Simulation summary

1. Mo2SSe2Te (P3m1), +1.5% biaxial strain in the (0001) plane, other dimensions held: PBE+D3(BJ) hole mass (harmonic mean over directions) 0.904 m_e, energy relative to the unstrained cell 5.703 meV/atom, mean in-plane stress, positive in tension 3.120 GPa
2. Ge3N8Si3 (#174), +1.5% (0001) biaxial strain: PBE static dielectric constant 9.2